{"compound": "amorphous GeSe", "system": "reaction Ge-Se + CH3OH → Ge-OCH3 + H-Se of one molecule with one Ge-Se bond, at one 2.41 Å bond picked for a low transition state and for a low product, with the attacked Ge bonded to 1 Se and 3 Ge, and the leaving Se to 2 Ge at an angle of 113° to the bond, with the molecule beside it, before it reacts", "method": "r2SCAN+rVV10", "remark": "a learned potential made the glass", "Bader charge of the attacked Ge [e]": 0.29, "Bader charge of the leaving Se [e]": -0.62, "Bader charge of the molecule's O [e]": -1.20, "Bader charge of the transferred H [e]": 0.60}